[Boltzmann equation in r2SCAN, with Sc's mass set to 102.9] O3RhSc (space group R3c, no. 161), temperature: 300, grain: 20, mass of: Sc, mass: 102.9: off-diagonal share of the phonon thermal conductivity at 300 K from r2SCAN Boltzmann transport with one atomic species assigned a different mass = 1.08 %, four-phonon contribution to the total scattering rate of heat-carrying phonons at 300 K with one element's mass modified (BTE, r2SCAN) = 3.0 %, mean free path Λ50 at which the normalized cumulative κ_lat reaches 0.5 (r²SCAN BTE, one element's mass modified, T = 300 K) = 98.3 nm, κL along a at 300 K (BTE, r2SCAN, one element's mass modified) = 19.55 W/mK, κl,b (300 K, BTE, r2SCAN, mass substitution on one element) = 19.55 W/mK, κL along c at 300 K (r2SCAN BTE, mass of one atomic species changed) = 26.33 W/mK
[Boltzmann equation in r2SCAN+rVV10, with Be's mass set to 24.3] BeSe2Zn (space group R3m, no. 160), temperature: 300, mass of: Be, mass: 24.3: off-diagonal share of the phonon thermal conductivity at 300 K from r2SCAN Boltzmann transport with one atomic species assigned a different mass = 0.30 %, four-phonon contribution to the total scattering rate of heat-carrying phonons at 300 K with one element's mass modified (BTE, r2SCAN) = 10.6 %, mean free path Λ50 at which the normalized cumulative κ_lat reaches 0.5 (r²SCAN BTE, one element's mass modified, T = 300 K) = 76.0 nm, κL along a at 300 K (BTE, r2SCAN, one element's mass modified) = 19.53 W/mK, κl,b (300 K, BTE, r2SCAN, mass substitution on one element) = 19.53 W/mK, κL along c at 300 K (r2SCAN BTE, mass of one atomic species changed) = 16.92 W/mK